{"compound": "amorphous InGaZnO4 (cooled at 270 K/ps)", "system": "O atom (bonded to 2 In and 2 Zn; 3.70 Å from the defect) at an O vacancy (charge 0; the missing O was bonded to 1 In, 1 Ga and 1 Zn; nearest metals Ga at 1.6 Å, In at 2.4 Å, Zn at 2.5 Å, Zn at 2.8 Å and In at 3.0 Å)", "method": "r2SCAN meta-GGA", "remark": "such values missed their lab check; a learned potential made the glass; it may ionize in a larger cell", "¹⁷O NMR quadrupolar coupling parameter C_Q [MHz]": 2.49, "quadrupole asymmetry parameter η": 0.43}